Calculations on an O atom (bonded to 2 In and 2 Zn; 3.63 Å from the defect) at an O vacancy holding one H (charge +1; as H on metal; the missing O was bonded to 1 In and 2 Zn; nearest metals Zn at 1.8 Å, In at 2.1 Å, Zn at 2.4 Å, Zn at 3.4 Å and Zn at 3.5 Å) in a-In-Zn-O (cation ratio In:Zn = 1:1) with LAK on r2SCAN geometries (remark: such values missed their lab check; a learned potential made the glass; the structure isn't a minimum in HSE06) yield a quadrupole coupling C_Q of ¹⁷O of -1.77 MHz.
Calculations on an O atom (bonded to 4 In; 3.33 Å from the defect) at an O vacancy holding two H (charge +2; as one H on metal and a hydroxyl; the missing O was bonded to 1 In and 2 Ga; nearest metals Ga at 2.0 Å, Ga at 2.1 Å, In at 2.4 Å, In at 3.0 Å and Ga at 3.7 Å) in a-In-Ga-O (cation ratio In:Ga = 2:1) with HSE06 on r2SCAN geometries (remark: such values missed their lab check; a learned potential made the glass) yield a quadrupole coupling C_Q of ¹⁷O of -2.44 MHz.
Calculations on an O atom (bonded to 1 In and 2 Ga; 3.43 Å from the defect) at interstitial H (charge -1; as H on metal; nearest metals In at 1.8 Å, In at 2.0 Å, Ga at 2.8 Å, Ga at 2.8 Å and In at 3.2 Å) in amorphous In-Ga oxide (In:Ga = 1:5) with r²SCAN (remark: such values missed their lab check; a learned potential made the glass; usually not the lowest form at this charge; includes a lasting rearrangement of the glass; the sign means little, as η is near 1) yield a quadrupole coupling C_Q of ¹⁷O of -5.02 MHz and a field-gradient asymmetry η of 0.90.
Calculations on an O atom (bonded to 3 In and 1 Zn; 2.63 Å from the defect) at an O vacancy with one H 3.0 Å away (charge -1; as H on metal; the missing O was bonded to 1 In, 1 Ga and 1 Zn; the metals nearest to the vacant site are Zn at 1.6 Å, In at 2.0 Å, Ga at 2.5 Å, Zn at 3.1 Å and Zn at 3.5 Å) in InGaZnO₄ quenched into the amorphous state at 270 K ps⁻¹ with HSE06 on r2SCAN geometries (remark: such values missed their lab check; a learned potential made the glass; it may ionize in a larger cell; metals trap two of the electrons, and in HSE06 such forms are almost never as stable as charge +1; includes a lasting rearrangement of the glass) yield a quadrupole coupling C_Q of ¹⁷O of 2.43 MHz.
Calculations on an O atom (bonded to 4 In at 2.08 to 2.32 Å) in amorphous In-Zn oxide (In:Zn = 5:1) (defect-free, quenched sample 5) with HSE06 on r2SCAN geometries (remark: such values missed their lab check; a learned potential made the glass) yield a quadrupole coupling C_Q of ¹⁷O of 2.73 MHz.
Calculations on an O atom (bonded to 1 In and 2 Ga; 3.55 Å from the defect) at an O vacancy (charge +2; the missing O was bonded to 1 In and 2 Ga; nearest metals Ga at 2.1 Å, Ga at 2.2 Å, In at 2.8 Å, In at 3.4 Å and In at 3.5 Å) in amorphous 3:1:1 indium-gallium-zinc oxide with LAK on r2SCAN geometries (remark: such values missed their lab check; a learned potential made the glass) yield a quadrupole coupling C_Q of ¹⁷O of 5.03 MHz.
With HSE06 on r2SCAN geometries, we obtain for an O atom (bonded to 2 In and 2 Zn at 2.09 to 2.26 Å) in amorphous 5:1:6 indium-gallium-zinc oxide (non-defective cell, melt-quench realization 5) (remark: such values missed their lab check; a learned potential made the glass) a quadrupole coupling C_Q of ¹⁷O of 4.75 MHz.
Calculations on an O atom (bonded to 3 In and 1 Ga; 3.67 Å from the defect) at two interstitial H from a split H2 (charge 0; as one H on metal and a hydroxyl; the metals nearest to either H are In at 1.9 Å, In at 2.0 Å, In at 2.5 Å, In at 2.6 Å and In at 2.7 Å) in amorphous 10:1:1 indium-gallium-zinc oxide with LAK on r2SCAN geometries (remark: such values missed their lab check; a learned potential made the glass) yield a quadrupole coupling C_Q of ¹⁷O of -1.90 MHz.
With HSE06 on r2SCAN geometries, we obtain for an O atom (bonded to 3 In and 1 Ga; to 2 In, 1 Ga and 1 Zn without the defect; 3.10 Å from the defect) at an O vacancy with one H 4.2 Å away (charge -1; as H on metal; the missing O was bonded to 1 In and 3 Zn; the metals nearest to the vacant site are Ga at 1.5 Å, In at 1.8 Å, Zn at 2.5 Å, Zn at 2.6 Å and Zn at 3.3 Å) in amorphous 1:1:4 indium-gallium-zinc oxide (remark: such values missed their lab check; a learned potential made the glass; metals trap two of the electrons, and in HSE06 such forms are almost never as stable as charge +1) a quadrupole coupling C_Q of ¹⁷O of -3.86 MHz.
Calculations on an O atom (bonded to 3 Ga; 2.37 Å from the defect) at interstitial H (charge -1; as a hydroxyl; nearest metals Ga at 2.3 Å, Ga at 2.4 Å, Ga at 2.4 Å, Zn at 2.7 Å and Ga at 3.1 Å) in a-Ga-Zn-O (cation ratio Ga:Zn = 5:1) with HSE06 on r2SCAN geometries (remark: such values missed their lab check; a learned potential made the glass; metals trap two of the electrons; includes a lasting rearrangement of the glass) yield a quadrupole coupling C_Q of ¹⁷O of 5.84 MHz.
With r²SCAN, we obtain for an O atom (bonded to 2 In and 1 Ga; 2.77 Å from the defect) at an O vacancy with one H 2.1 Å away (charge -1; as H on metal; the missing O was bonded to 1 In and 2 Ga; the metals nearest to the vacant site are Ga at 1.4 Å, In at 1.7 Å, Ga at 2.5 Å, Ga at 3.4 Å and Ga at 3.4 Å) in amorphous In-Ga oxide (In:Ga = 1:1) (remark: such values missed their lab check; a learned potential made the glass; the structure isn't a minimum in HSE06; metals trap two of the electrons, and in HSE06 such forms are almost never as stable as charge +1) a quadrupole coupling C_Q of ¹⁷O of 6.36 MHz and a field-gradient asymmetry η of 0.59.
Calculations on an O atom (bonded to 1 In, 1 Ga and 2 Zn; 2.76 Å from the defect) at an O vacancy with one H 2.4 Å away (charge -1; as H on metal; the missing O was bonded to 1 In, 1 Ga and 2 Zn; the metals nearest to the vacant site are Zn at 1.5 Å, Zn at 1.6 Å, In at 2.0 Å, Ga at 3.0 Å and Ga at 3.6 Å) in amorphous In-Ga-Zn oxide (In:Ga:Zn = 1:1:2) with LAK on r2SCAN geometries (remark: such values missed their lab check; a learned potential made the glass; it may ionize in a larger cell; metals trap two of the electrons, and in HSE06 such forms are almost never as stable as charge +1; includes a lasting rearrangement of the glass) yield a quadrupole coupling C_Q of ¹⁷O of 3.04 MHz.